Calculated properties

With DD-PBE0, we obtain for low-density amorphous InGaZnO4 (mass density 5.24 g/cm³) containing an H_i defect (168-atom supercell, sample 1) (remark: a learned potential made the glass; not checked against measurements) a +1/-1 charge-state transition level measured downward from the CBM (each charge at its preferred site, non-hydride configurations excluded at -1) of 0.14 eV and a CTL (+1/-1) depth from the CBM, most stable site at each charge of 0.49 eV. With r2SCAN molecular dynamics, we obtain for the recoil ejection of GeH2 from the surface of HCl-modified H:Si0.5Ge0.5(100)-(2×1) (3.3 added HCl/nm², originally one H per dimer atom) (one run with GeH2 recoiling as a unit at an initial 5.147 eV along the outward normal, bound to the surface by 2 Ge–Ge bonds, its Ge starting 3.37 Å below the uppermost atom, 1.22 nm² supercell at 0 K) a magnetization integrated over the atomic spheres of the GeH2 at 249.87 fs of 0.00 μB, a magnetization integrated over the atomic spheres of the GeH2 at 304.87 fs of 0.00 μB, a magnetization integrated over the atomic spheres of the GeH2 at 355.47 fs of 0.00 μB and a magnetization integrated over the atomic spheres of the GeH2 at 406.07 fs of 0.00 μB. With r²SCAN, we obtain for an In atom (neighbours O at 2.09, 2.17, 2.21 and 2.30 Å; H at 1.80 Å; nearest metal Zn at 3.01 Å; 1.8 Å from the defect) at interstitial H (charge -1; as H on metal; nearest metals In at 1.8 Å, Zn at 2.2 Å, Zn at 2.9 Å, Zn at 2.9 Å and Ga at 3.1 Å) in a-In–Ga–Zn–O with cation ratio In:Ga:Zn = 1:3:2 (remark: not checked against measurements; a learned potential made the glass; usually not the lowest form at this charge; includes a lasting rearrangement of the glass; without the cell's charged background, about 0.2 eV higher per unit of positive charge; with the core hole its sign may differ) an initial-state In 1s core-level binding energy shift relative to the In average in the defect-free film of 0.46 eV and a change in the atom's initial-state In 1s binding energy on introducing the defect of 0.16 eV. With B2GP-PLYP-D3(BJ)//ωB97X-D3(BJ), we obtain for the gas-phase dissociative ionization e⁻ + FeCp2 → FeCp⁺ + Cp + 2 e⁻ (remark: not checked against measurements) a thermochemical onset at 0 K of 11.42 eV.